First-principles data

otherwise hydrogen-covered germanium (110) face, band of the antisymmetric deformation of GeH3 bonded to Ge (2 modes per cell) at the reacting site after the step GeH4(g) → GeH3* + H* (at two bonded surface atoms (bare Ge and bare Ge)), simulation cell of 1.4 nm² / r2SCAN+rVV10 (remark: the product may have lower forms) / ω_harm (intensity-weighted mean) 871 cm-1 / ν̃_harm with H replaced by ²H 619 cm-1
O vacancy in low-density a-InGaZnO4 (density 5.53 g/cm³), number of atoms: 168, sample index: 1, Fermi level: CBM, reference: ½O2 / HSE06 (relaxed in HSE06) (remark: a learned potential made the glass; not checked against measurements) / formation energy of the energetically most favourable site, charge +2 2.51 eV / formation energy of the energetically most favourable site, charge 0 2.53 eV
a free-standing (111) film of 5 cation layers cut from polar orthorhombic (Pca21) Hf0.5Zr0.5O2, polar axis c, Hf and Zr in alternate planes, at -1.5% biaxial strain, bare / r2SCAN+rVV10 (remark: not checked against measurements) / projection of the mid-slab polar displacement onto its bulk direction, normalized by the bulk magnitude 74 % / mid-film cation–anion polar displacement (in-plane magnitude) 0.223 angstrom / mid-film polar displacement δz (cations relative to anions, z toward the positive face) 0.068 angstrom
OH⁻ attack on a SiH(GeH3)(SiH3)-GeH3 cluster representing SiGe with Si–Ge bond rupture in aqueous medium, with 3 extra water molecules treated explicitly, 1 mol L⁻¹ etchant, direct pathway involving no adduct / ωB97M-V/SMD//B3LYP-D4 (remark: this method missed its lab check) / free energy of the pre-reaction complex with respect to the isolated reactants at 25 °C 28.6 kJ mol⁻¹ / Gibbs free energy ΔG of transition state 1 (where Si–O forms, Si–Ge breaks and H is transferred) relative to the reactants at infinite separation at 25 °C 66.3 kJ mol⁻¹ / relative free energy of the post-cleavage intermediate carrying a new group on its center (25 °C, sum of isolated reactants set to zero) 22.7 kJ mol⁻¹ / Gibbs free energy change from the isolated reactants to the second transition state (hydrogen transfer) at 25 °C 33.1 kJ mol⁻¹ / ΔG of the product complex vs. separated reactants (25 °C) -44.1 kJ mol⁻¹
dissociation of adsorbed SiF2 into adsorbed SiF and an adsorbed F atom on Si-terminated MnP-type RhSi(011) (axes b < a < c) / optB88-vdW//rev-vdW-DF2 (remark: the same calculation in rev-vdW-DF2 missed its lab check) / transition-state energy relative to the adsorbed reactant 0.49 eV / transition-state energy relative to the gas-phase reactant -1.94 eV
SiPh(OMe)3 adsorbed on Si(100)-(2×1), with one Cl on each dimer atom, not dissociated, surface concentration 0.42E14 cm-2 / r2SCAN+rVV10 / substrate deformation energy E_def,sub 0.01 eV / adsorbate contribution to the deformation energy 0.05 eV / adsorbate-surface interaction energy E_int at the adsorbed geometry -0.62 eV / nonlocal dispersion component of E_ads -0.41 eV
amorphous In-Ga-Zn-O (In:Ga:Zn = 2:1:2), O atom (bonded to 1 In, 1 Ga and 1 Zn; 3.58 Å from the defect) at interstitial H (charge -1; as H on metal; nearest metals Ga at 1.6 Å, Ga at 2.1 Å, Zn at 2.9 Å, Ga at 3.2 Å and Ga at 3.2 Å) / DFT-r2SCAN (remark: not checked against measurements; a learned potential made the glass; usually not the lowest form at this charge; without the cell's charged background, about 0.2 eV higher per unit of positive charge; with the core hole its sign may differ) / O 1s XPS binding energy shift (initial-state approximation) referenced to the mean of all O sites in the defect-free film -0.40 eV / defect-induced initial-state shift in the O 1s binding energy of the same atom 0.04 eV
the gas-phase dissociative electron attachment e⁻ + Ru(Me-amd)(CO) → Ru(CO) + Me-amd⁻, Me-amd: N,N'-dimethylacetamidinato / r2SCAN-D4//ωB97X-D3(BJ) (remark: not checked against measurements) / thermodynamic threshold energy at 0 K 1.79 eV
Ni(CH3CH(CH2)NC(CH3)NCH(CH3)CH3)(iPr-amd) adsorbed on Al/Ni-terminated NiAl(110), iPr-amd: N,N'-diisopropylacetamidinate / rev-vdW-DF2 / maximum C–N bond distance in the adsorbate 1.51 angstrom / r(Ni–N) within the adsorbate 1.97 angstrom
gas-phase dissociation InHMeCl → InHMe + Cl / B2GP-PLYP-D3(BJ)//ωB97X-D3(BJ) (remark: not checked against measurements) / ΔE_diss(0 K) 4.24 eV
amorphous HfO2 with 6.7 OH/nm², reaction O-H* + Ru(EtCp)2 → O-Ru(EtCp)* + EtCpH (Ru(EtCp)2 = bis(ethylcyclopentadienyl)ruthenium), A = 1.19 nm², P = 10 Pa / transition-state theory on optB88-vdW//r2SCAN+rVV10 (remark: r2SCAN+rVV10 missed its lab check on sticking probabilities; crowded by its periodic images; one patch of a glass that a learned potential made) / Arrhenius activation energy of the surface reaction starting from the adsorbed state at 250 °C 1.89 eV / log10 of the rate constant from the adsorbed state in s⁻¹ at 250 °C -6.4
AlCl3 on W(110) / r2SCAN+rVV10//rev-vdW-DF2 (remark: the same calculation in rev-vdW-DF2 missed its lab check on binding energies; some starts fell apart, so it may be short-lived) / harmonic free energy of adsorption at 10 Pa and 200 °C -1.49 eV / harmonic free energy of adsorption at 10 Pa and 300 °C -1.25 eV / harmonic free energy of adsorption at 10 Pa and 400 °C -1.01 eV
gaseous Zr(OEt)4⁻, doublet, anion of: tetraethoxozirconium / ωB97X-D3(BJ) (remark: the ion is at best metastable) / ZPE 7.562 eV
clean Mo(110) surface, reaction ZnEt2 → ZnC2H5* + C2H5* (ZnEt2 = diethylzinc), supercell area of 1.12 nm² / RPBE//r2SCAN+rVV10 (remark: r2SCAN+rVV10 missed its lab check on barriers; from a constrained structure, not a true saddle) / activation barrier relative to the adsorbed state 0.90 eV / ETS − E(separated reactants) 0.52 eV
first transition state in the aqueous cleavage of the Si-C bond of SiF3-CH(SiH3)2 (a cluster model of SiC or SiCO) by HF, 3 further explicit waters, etchant at 1 mol/L, associative path; at this point: Si-F forms and H transfer / B3LYP-D4/C-PCM / distance between the central Si and the leaving C 1.828 angstrom / absolute value of the imaginary frequency 170 cm-1 / length of the partially formed Si-F bond 2.416 angstrom / attack angle relative to the bond to the leaving group 82 °
beta-gallium(III) oxide [C2/m], O_i–H_i pair, charge -1, atom: O with 1 H at 0.99 Å, 3 Ga at 1.90 to 2.14 Å and 4 O at 2.29 to 2.39 Å, part of the defect / HSE06 ΔSCF on r2SCAN geometries (remark: such values missed their lab check) / ΔEB(O 1s) relative to the perfect-crystal O site average -0.87 eV
cubic yttria, Ge_Y, charge +1, on the Y site with 6 O at 2.25 to 2.33 Å, atom: O with 3 Y at 2.16 to 2.18 Å and 1 Ge at 2.79 Å, 2.8 Å from the defect / DFT-r2SCAN / O Bader charge q (ground state) -1.43 e / shift in the QTAIM atomic charge of O from its value in the defect-free crystal 0.04 e
the (311) twin boundary in MnP-type NiSi / DFT-r2SCAN (remark: not checked against measurements) / grain-boundary energy γGB 1.033 J m⁻² / area-normalized excess volume 0.26 angstrom
amorphous Ga-Zn oxide (Ga:Zn = 1:5), O atom (bonded to 1 Ga and 3 Zn; to 2 Ga and 2 Zn without the defect; 2.19 Å from the defect) at an O vacancy (charge +2; the missing O was bonded to 1 Ga and 3 Zn; nearest metals Zn at 2.1 Å, Zn at 2.2 Å, Zn at 2.3 Å, Ga at 2.4 Å and Zn at 3.5 Å) / LAK on r2SCAN geometries (remark: such values missed their lab check; a learned potential made the glass; includes a lasting rearrangement of the glass) / ¹⁷O quadrupole coupling constant (C_Q) 3.54 MHz
indium(III) nitride (InN), O_N, direction-averaged, q = +1, n_def = 1e20 cm⁻³, carrier-phonon scattering not included / PBEsol (partly with r2SCAN force constants) + T-matrix and Boltzmann transport (remark: the same calculation in r2SCAN missed its lab check on dopants that give free carriers; the host's gap nearly or wholly closes in this functional) / lattice thermal conductivity κL at 300 K in the mass-only approximation for defect scattering 112 W m⁻¹ K⁻¹
2H-WS2 (space group P63/mmc) with Ta replacing 2% of the W atoms (3.7×10²⁰ cm⁻³), layered crystal in bulk form, neutral dopant superlattice, r2SCAN+rVV10 cell parameters of the undoped host, SOC excluded / r2SCAN on r2SCAN+rVV10 geometries (remark: the same calculation in HSE06 missed its lab check) / Drude optical mass parallel to c for the rigid valence bands of the undoped host with the same number of holes 0.788 mₑ / m_opt,⊥c of the pristine host under rigid-band hole doping to the same carrier concentration 0.679 mₑ
the reaction cyclo[C(C(CH)(CH3))CHCHC(CH3)CHCH]* + O* → cyclo[C(C(C)(CH3))CHCHC(CH3)CHCH]* + OH* on Ru(0001) / RPBE//rev-vdW-DF2 (remark: not checked against measurements) / reaction energy for separately adsorbed reactants and products 0.44 eV
Si substituting for Ni at the coincidence interface of Si-terminated NiSi2(111) with Ti-terminated TiN(111), 7:12 surface-cell coincidence at 10.9° rotation, TiN strained by -2.8% and -2.8%, one antisite atom per 0.88 nm² / DFT-r2SCAN (remark: not checked against measurements; an idealized interface, with no sites tried inside the TiN; the conductor would break within itself first) / free-surface segregation energy from a substitutional site in bulk NiSi2 (negative if bound) (antisite atom on the TiN fracture surface) -1.01 eV
gas-phase reaction Al(C2H5)F2 → AlHF2 + C2H4 / r2SCAN-D4//PBE0-D3(BJ) (remark: the same calculation in ωB97M-V missed its lab check) / ΔHr(T = 298 K) 133.7 kJ mol⁻¹